Simulation summary

Compound, Space group, System, Theory, Remark, Result, measured
TiZrCrRu, P4mm, -, MACE-MPA-0 (machine-learned potential), -, lowest zone-centre optic mode frequency (negative when imaginary) 92.23 cm-1, -
hexagonal copper cyanide, P6mm, -, RPA@r2SCAN, -, enthalpy of formation 0.34 eV/atom, CuCN (phase not stated): formation enthalpy = 95 kJ/mol (298 K)
monoclinic GaIn2B2As5, Cm, -, N12, -, volume per atom 20.3 Å3/atom, -
tetragonal Sr2BiCl2, I4/mmm, -, r2SCAN, -, lowest zone-centre optic mode frequency (negative when imaginary) 40.58 cm-1, -
monoclinic ZrTiSe4, P2/m, +3% biaxial strain in the (100) plane, optB88-vdW, -, theoretical band gap 0.00 eV, -
Sr2SeTe, R-3m, -, PET-MAD-S 1.6 (machine-learned potential), -, volume per atom 34.0 Å3/atom, -
orthorhombic K3NaCl4, Cmmm, -, r2SCAN, -, lowest zone-centre optic mode frequency (negative when imaginary) 62.76 cm-1; ⟨ε∞⟩ 2.290; isotropically averaged refractive index n(λ → ∞) 1.513, -
HfTaSi2C4, P3m1, -, PBEsol, -, enthalpy of formation -0.03 eV/atom, -
A15 V3Pt, Pm-3n, -, rVV10, -, electronic density of states near the Fermi level (within about 0.2 eV) 1.525 states/eV per atom, -
tetragonal Y2ScInN4, P4/mmm, -, vdW-DF3-opt1, -, Hill shear modulus 120.3 GPa; Hill-averaged Young's modulus 293.8 GPa; C11 329.2 GPa; C12 98.50 GPa; C13 95.34 GPa; C33 341.2 GPa, -
monoclinic ScGaN2, C2/m, -, PBEsol, without LO-TO splitting, ω_max(Γ) 663 cm-1, -
cubic CoPt3Si8, Pm-3m, -, PET-OMat-S (machine-learned potential), -, compression modulus 155 GPa, -
tetragonal CaY4, I4/m, -, r2SCAN, doubtful, room-temperature resistivity 122.3 micro-ohm cm, -
orthorhombic PtSnS, Pca2_1, -, PBEsol, -, compression modulus 134 GPa, -
orthorhombic CaCrOSe, Pmn2_1, -, PBEsol, -, electronic density of states near the Fermi level (within about 0.4 eV) 0.600 states/eV per atom; highest Γ-point phonon frequency of the simulation cell 555.9 cm-1; largest local magnetic moment (spin contribution) 2.593 μB, -
tetragonal SnPb2CGe2, I-4m2, +1.8% shear strain between [001] and [110], PBEsol, -, electronic density of states near the Fermi level (within about 0.2 eV) 0.293 states/eV per atom; strain energy 0.810 meV per atom; shear component of the stress tensor 0.556 GPa, -